Ru2PdNiSiGe3 (P1), 50% unlike-species pairs, P1 ordering | DFT-HSE06 (remark: doubtful: it includes the strain energy of another functional's geometry) | energy relative to the Cm order -0.537 meV/atom